When tetragonal WCuAl$_2$ (space group I4/mmm, tetragonal) is calculated with RPA@r²SCAN, the formation energy from the elements is 0.0 eV per atom.